Compound & Space group & System & Method & Result & lab value \\
\hline
rhombohedral BaAl2SnO6 & R32 & - & MACE-MPA-0 (machine-learned potential) & lowest zone-centre optic mode frequency (negative when imaginary) -210.0 1/cm & - \\
zircon-type lutetium(III) phosphate & - & - & DFT-PBEsol & lowest zone-centre optic mode frequency (negative when imaginary) 112.3 1/cm; average electronic part of the relative permittivity 3.397; polarization-averaged long-wavelength refractive index 1.843; ne − no 0.103 & refractive index = 1.855 (at 589 nm, along c) \\
hexagonal Ga2SeS & P63mc & - & PBE+D3(BJ) & lowest zone-centre optic mode frequency (negative when imaginary) 23.88 1/cm & - \\
Ga2PN & P-4m2 & at 8 GPa & MACE-MPA-0 (machine-learned potential) & lowest zone-centre optic mode frequency (negative when imaginary) 101.7 1/cm & - \\
rhombohedral LiBiO2 & R-3m & - & DFT-PBE & lowest zone-centre optic mode frequency (negative when imaginary) -179.8 1/cm & - \\
Hg3STe2 & I-4m2 & - & DFT-PBE & lowest zone-centre optic mode frequency (negative when imaginary) 13.41 1/cm & - \\
CaMgHf2P4 & P4/mmm & - & MACE-MPA-0 (machine-learned potential) & lowest zone-centre optic mode frequency (negative when imaginary) 45.49 1/cm & - \\
NiCl2 (nickel dichloride) & - & 2D form, +2.4% biaxial strain in its plane & PBE+U & lowest zone-centre optic mode frequency (negative when imaginary) 147.4 1/cm & - \\
TiSiO4 & Cmmm & - & rigid-ion Morse (force field) & lowest zone-centre optic mode frequency (negative when imaginary) 38.45 1/cm & - \\
C15 HfW2 & - & - & SevenNet-l3i5 (machine-learned potential) & lowest zone-centre optic mode frequency (negative when imaginary) 93.24 1/cm & - \\
Sc4Al3N7 & Cm & - & PET-OMat-S (machine-learned potential) & lowest zone-centre optic mode frequency (negative when imaginary) 85.96 1/cm & - \\
hexagonal Zn2PBr & P-6m2 & - & SevenNet-0 (machine-learned potential) & lowest zone-centre optic mode frequency (negative when imaginary) -126.8 1/cm & - \\
trigonal Pb3HfTi2O9 & P-3m1 & - & MACE-MPA-0 (machine-learned potential) & lowest zone-centre optic mode frequency (negative when imaginary) -118.8 1/cm & - \\
orthorhombic Fe4Co2PtNi & Amm2 & - & PET-OMat-S (machine-learned potential) & lowest zone-centre optic mode frequency (negative when imaginary) 60.45 1/cm & - \\
β-indium(II) selenide & P63/mmc & +0.5% biaxial strain in the (0001) plane & MACE-MPA-0+D3(BJ) (machine-learned potential) & lowest zone-centre optic mode frequency (negative when imaginary) 16.57 1/cm & - \\
tetragonal CsSb4F13 & I-4 & - & SevenNet-0 (machine-learned potential) & lowest zone-centre optic mode frequency (negative when imaginary) -30.96 1/cm & - \\
Ge2ZrTiO6 & I4mm & - & DFT-PBEsol & lowest zone-centre optic mode frequency (negative when imaginary) -185.9 1/cm; average electronic part of the relative permittivity 6.085; polarization-averaged long-wavelength refractive index 2.467; ne − no -0.046 & - \\
tetragonal ScInN2 & P4/mmm & +1% uniaxial strain along [110] & DFT-r2SCAN & lowest zone-centre optic mode frequency (negative when imaginary) 152.6 1/cm & - \\
Ge3CO8 & C2 & - & DFT-PBEsol & lowest zone-centre optic mode frequency (negative when imaginary) 97.78 1/cm & - \\
orthorhombic Ta2O5 (tantalum(V) oxide) & Cmmm & +0.8% biaxial strain in the (001) plane & PET-OMAD-S (machine-learned potential) & lowest zone-centre optic mode frequency (negative when imaginary) 37.48 1/cm & - \\
Al4Se3S & P3m1 & +1% uniaxial strain along [11-20] & r2SCAN+D3(BJ)-ATM & lowest zone-centre optic mode frequency (negative when imaginary) 20.46 1/cm; average electronic part of the relative permittivity 5.698 & - \\
rhombohedral NaYS2 (sodium yttrium sulfide) & R-3m & - & DFT-PBE & lowest zone-centre optic mode frequency (negative when imaginary) 119.1 1/cm & - \\
cubic CaSO4 (anhydrous calcium sulfate) & F-43m & +1% uniaxial strain along [001], other dimensions held & MACE-MPA-0+D3(BJ) (machine-learned potential) & lowest zone-centre optic mode frequency (negative when imaginary) -55.69 1/cm & - \\
HfZrO4 & P-4m2 & +1.6% biaxial strain in the (001) plane, other dimensions held & DFT-PBE & lowest zone-centre optic mode frequency (negative when imaginary) -55.05 1/cm; average electronic part of the relative permittivity 5.272; polarization-averaged long-wavelength refractive index 2.296; ne − no -0.177 & - \\
LiInCl4 & - & 2D form & PBE+D3(BJ) & lowest zone-centre optic mode frequency (negative when imaginary) 88.72 1/cm & - \\
AgGaTi2O6 & P4/mmm & - & MACE-MPA-0 (machine-learned potential) & lowest zone-centre optic mode frequency (negative when imaginary) -199.3 1/cm & - \\
tetragonal YScN2 & P4/mmm & +3.6% shear strain between [001] and [110] & WC & lowest zone-centre optic mode frequency (negative when imaginary) -167.6 1/cm & - \\
BaSr2Hf3O9 & P-3m1 & - & DFT-r2SCAN & lowest zone-centre optic mode frequency (negative when imaginary) -110.8 1/cm & - \\
tetragonal TaAs (tantalum monoarsenide) & I41md & -1% biaxial strain in the (001) plane & DFT-PBEsol & lowest zone-centre optic mode frequency (negative when imaginary) 124.7 1/cm & - \\
Al6Se5S & Cm & - & PET-OMat-S+D3(BJ) (machine-learned potential) & lowest zone-centre optic mode frequency (negative when imaginary) 43.28 1/cm & - \\
orthorhombic TiMoAl4 & Amm2 & - & PET-MAD-S 1.6 (machine-learned potential) & lowest zone-centre optic mode frequency (negative when imaginary) 190.1 1/cm & - \\
TiSiN2O & Cc & +2.4% biaxial strain in the (001) plane & DFT-PBEsol & lowest zone-centre optic mode frequency (negative when imaginary) 162.0 1/cm & - \\